dried amorphous SiO2, with strained, exposed Si and 1.4 free OH per nm², C atom (bonded to 3 H and N; one of 4 alike) of intact adsorbed SiMe2(NMe2)2, coverage 0.69 per nm² by r²SCAN on r²SCAN+rVV10 geometries (remark: one small patch, and a learned potential made the glass; the surface is metastable, as it has a lower form) -> Bader effective charge of carbon in the ground state 0.26 e, Q_Bader of C (final state, incl. core-hole charge) -0.78 e, Bader electrons gained by the adsorbate upon core-hole creation (overestimates the charge transfer) 0.09, difference between the highest and lowest initial-state C 1s shifts of like atoms 0.25 eV
hydroxylated m-HfO2(-111) with terminal and bridging OH coverages of 2.3 and 2.3 nm⁻², C atom (in C5HF6O2; bonded to O and 2 C; one of 2 alike) of reacted hexafluoroacetylacetone (enol) (split into C5HF6O2 (on Hf) and H (on O)), adsorbate coverage of 0.76 per nm² by r²SCAN on r²SCAN+rVV10 geometries (remark: other products may be lower; less sure, as electrons probably drifted into a level that the hole pulls down) -> Q_Bader of C (final state, incl. core-hole charge) -0.19 e, Bader electrons gained by the adsorbate upon core-hole creation (overestimates the charge transfer) 0.24
bare Ru(0001), C atom (bonded to 3 H and Al, and to Ru of the surface; one of 2 alike) of intact adsorbed AlHMe2, coverage 0.99 per nm² by r²SCAN on r²SCAN+rVV10 geometries (remark: at best metastable, as a reacted form is lower) -> Bader effective charge of carbon in the ground state -0.73 e, Q_Bader of C (final state, incl. core-hole charge) -1.39 e, Bader electrons gained by the adsorbate upon core-hole creation (overestimates the charge transfer) 0.49